DFT (PBEsol) gives a substitutional Mn impurity at the Ni site (site 3 of 4) in triclinic Ni₅Sb₂ in #2 (1 in 20) a density of states within about 0.4 eV of the Fermi energy of 0.752 states/eV per atom, a spin polarization near the Fermi level of -4.86 %, a total spin moment per cell of 3.931 μ_B and a largest local spin magnetic moment μ_spin of 3.251 μ_B.
r2SCAN meta-GGA predicts that a substitutional Lu impurity at the Y site in hexagonal CuMg₃Si₂Y₃ in #189 (1 in 9) has a density of states within about 0.4 eV of the Fermi energy of 0.324 states/eV per atom.